{"compound": "Cu2HgSiS4", "space_group": "Pmn21, no. 31", "method": "r2SCAN", "Bader volume averaged over Cu sites [Å^3]": 13.8, "Bader volume averaged over Hg sites [Å^3]": 23.1, "Bader volume averaged over Si sites [Å^3]": 6.1, "Bader volume averaged over S sites [Å^3]": 24.2}
{"compound": "AgUI6", "space_group": "P-31m, no. 162", "method": "r2SCAN+rVV10", "Bader volume averaged over Ag sites [Å^3]": 19.8, "Bader volume averaged over U sites [Å^3]": 20.2, "Bader volume averaged over I sites [Å^3]": 46.4}
{"compound": "Fe3NiP8", "space_group": "P2/m", "method": "r2SCAN", "Bader volume averaged over Fe sites [Å^3]": 9.5, "Bader volume averaged over Ni sites [Å^3]": 10.0, "Bader volume averaged over P sites [Å^3]": 14.5}
{"compound": "LaNiPO", "space_group": "P4/nmm, no. 129", "method": "r2SCAN", "Bader volume averaged over La sites [Å^3]": 19.2, "Bader volume averaged over Ni sites [Å^3]": 12.6, "Bader volume averaged over P sites [Å^3]": 21.3, "Bader volume averaged over O sites [Å^3]": 13.2}